Simulation summary

crystal; symmetry; system; theory; a-axis κph within one 100 nm crystallite [W m⁻¹ K⁻¹]; lattice thermal conductivity along the b axis within a single 100 nm grain [W m⁻¹ K⁻¹]; lattice thermal conductivity along the c axis within a single 100 nm grain [W m⁻¹ K⁻¹]
CsSmO2; P63/mmc; at 600 K; DFT (r2SCAN); 2.9; 2.9; 1.6
Tb3WO6(BO3); P6_3, hexagonal; temp. 600 K; DFT (r2SCAN); 1.5; 1.5; 1.8